Calculated properties

Hf2Ge (I4/mcm, No. 140), La(Hf), sublattice concentration 1/16 | DFT-PBEsol | substitution energy E_sub 1.62 eV
RbNaTlBi, (11-20) film, about 11 Å thick (on the ordered crystal's own axes), with Li for the outermost Na | DFT-HSE06 | theoretical E_g 1.05 eV
YIr2P2 (P4/nmm, No. 129) | r²SCAN+D3(BJ)-ATM | V/N 15.9 Å^3/atom
Sc3NiAu2 (P-3m1, No. 164) | DFT-HSE06 | density of electronic states g(E) within roughly 0.4 eV on either side of the Fermi level 0.537 states/eV per atom
MnRu5Ga4 (110) surface (P4/mmm, No. 123), 8.4 Å thick | DFT-PBEsol | magnetization M 0.23 μ_B/atom
GeSi5 (001) surface (P2/c, No. 13), d_slab = 12.3 Å, hydrogen termination | optB88-vdW (remark: doubtful: it includes the strain energy of another functional's geometry) | surface energy referenced to the bulk and molecular H2 0.350 J m-2
2H-SnS2 (P-3m1), Mn substituting for Sn, 1 in 9 | r²SCAN+rVV10 | a 3.631 Å | lattice parameter c 5.954 Å | mean distance between the dopant and its 6 nearest neighbours 2.402 Å | change in cell volume per atom -1.779 %
Ti2S3 (P-31c) | r²SCAN+D3(BJ) | density of electronic states g(E) within roughly 0.4 eV on either side of the Fermi level 0.576 states/eV per atom
Pd4Au3 (C2/m) | DFT-r2SCAN | density of electronic states g(E) within roughly 0.4 eV on either side of the Fermi level 1.064 states/eV per atom
Ti5Te4 (I4/m, No. 87) | DFT-r2SCAN | density of electronic states g(E) within roughly 0.4 eV on either side of the Fermi level 0.852 states/eV per atom
Pd4Zn2GaSn (P4/mmm, No. 123) | optB88-vdW | density of electronic states g(E) within roughly 0.4 eV on either side of the Fermi level 0.409 states/eV per atom
Hf2STe3 (C2/m, No. 12), sheet, 3 ML | rVV10 | density of electronic states g(E) within roughly 0.2 eV on either side of the Fermi level 0.200 states/eV per atom